Calculated properties

Crystal & Space group & Case & Functional & Result \\
\hline
intermetallic SrCa5Zn4 & P4/mmm & (1 1 0) facet, film 7.8 angstroms in thickness & r²SCAN & work function 2.91 eV \\
Sn3Pd2RhY2La & Amm2 & (0 1 0) facet, film 12.9 angstroms in thickness & HSE03 & density of states within about 0.2 eV of the Fermi level 0.372 states/eV per atom \\
Sn3PO4F3 & R3 & As-for-P substitution (As_P), 1 out of 4 & GGA-PBEsol & substitution energy 3.89 eV \\
Ti2FeCoSb2 (titanium iron cobalt antimonide) & I-42d & neutral vacant Ti site (Va_Ti), 24 atoms/cell & PBEsol+DMFT & largest lasting moment of a d shell in the paramagnet 1.696 μB; largest instantaneous moment of a d shell 2.225 μB \\